DFT results

We ran PBEsol on a S substitutional on O (S_O) in Li8O6Ta (R-3, #148) (with 16.7% sulfur) and found that its N(E) within ~0.4 eV of EF is 0.310 states/eV per atom.
We ran vdW-DF2 on a Pb substitutional on Al (Pb_Al) in Al2C4NbTi5 (P-3m1, #164) (with 16.7% lead) and found that its N(E) within ~0.4 eV of EF is 0.369 states/eV per atom.
When a Pb substitutional on Ga (Pb_Ga) (next to 12 Ga) in Ga7Hf (Fm-3m, #225) (substitution level 1/28) is calculated with SG4, the N(E) within ~0.4 eV of EF is 0.469 states/eV per atom.
We ran PBEsol on a Mn substitutional on Sb (Mn_Sb) in Pt2SbSe3 (P-3, #147) (substitution level 1/6) and found that its N(E) within ~0.4 eV of EF is 0.393 states/eV per atom, its spin polarization near the Fermi level is -4.84 %, its total spin magnetic moment of the cell is 4.297 Bohr magnetons and its maximum local spin moment is 4.206 Bohr magnetons.
We ran r2SCAN on a neutral Cu-site vacancy (V_Cu) in CaCuIn4 (P21/m, #11) (cell size N_atoms = 24) and found that its N(E) within ~0.4 eV of EF is 0.314 states/eV per atom.
When a neutral O interstitial in K2RuF6 (P-3m1) (27-atom cell) is calculated with PBEsol, the N(E) within ~0.4 eV of EF is 0.406 states/eV per atom, the spin polarization near the Fermi level is -62.08 %, the total spin magnetic moment of the cell is 5.204 Bohr magnetons and the maximum local spin moment is 1.369 Bohr magnetons.
We ran rVV10 on a neutral interstitial Li atom (Li_i) in AsSb3Te3 (C2/m, #12) (cell size N_atoms = 42) and found that its N(E) within ~0.4 eV of EF is 0.348 states/eV per atom.
We ran OFR2 on Au11Ga9Sb9Zn (P31m, #157) and found that its N(E) within ~0.4 eV of EF is 0.369 states/eV per atom.
We ran LDA (VWN) on a neutral Mo-site vacancy (v_Mo) in MoV3 (Fm-3m, #225) (cell size N_atoms = 32) and found that its N(E) within ~0.4 eV of EF is 1.379 states/eV per atom.
When a neutral Ta-site vacancy (V_Ta) (site 1 of 2) in C5Ta4Zr (I4/mmm, #139) (cell size N_atoms = 50) is calculated with PBEsol, the N(E) within ~0.4 eV of EF is 0.274 states/eV per atom.
We ran rVV10 on Hf3S3Se7Ta2 (P3m1, #156) and found that its N(E) within ~0.4 eV of EF is 0.350 states/eV per atom.
When a Zr substitutional on Ti (Zr_Ti) in Ti2W5 (Fmmm, #69) (with 12.5% zirconium) is calculated with vdW-DF-C09, the N(E) within ~0.4 eV of EF is 0.845 states/eV per atom.
When a neutral Ni-site vacancy (V_Ni) in Cu3Ni (I4/mmm, #139) (cell size N_atoms = 32) is calculated with r2SCAN, the N(E) within ~0.4 eV of EF is 0.516 states/eV per atom.
We ran HSE06 on a Zn substitutional on Pd (Zn_Pd) (next to 7 Ge and 1 Pd) in Ge4Pd3 (R-3m, #166) (substitution level 1/12) and found that its N(E) within ~0.4 eV of EF is 0.314 states/eV per atom.
When a neutral Co-site vacancy (V_Co) in CoSi3Zr (Cmmm, #65) (cell size N_atoms = 50) is calculated with LDA, the N(E) within ~0.4 eV of EF is 0.314 states/eV per atom.
When the neutral Pd self-interstitial (Pd_i) in As2MgPd4 (P1, #1) (cell size N_atoms = 28) is calculated with HSE06, the N(E) within ~0.4 eV of EF is 0.262 states/eV per atom.